Calculated properties

ordered Sn0.5Ge0.5S1.5Se0.5 [C2/m], neutral interstitial Cu atom, 24-atom cell
functional: LDA
largest shift of a host atom: 0.196 Å